ordered Mg0.75Zn0.25O [P-6m2]
functional: HSE06
calculated smallest direct band-gap energy E_g,dir: 4.52 eV

La1 Te2 Tl1 [Fm-3m]
functional: HSE06
calculated smallest direct band-gap energy E_g,dir: 1.40 eV